crystal & symmetry & functional & result \\
\hline
Ni$_{12}$Al$_{11}$Si & P3, #143 & DFT-r2SCAN & incompressibility 174 GPa \\
AgHf$_{2}$O$_{3}$(BO$_{3}$) & P2$_{1}$/c, #14 & DFT-r2SCAN & E$_{form}$ -2.91 eV per atom \\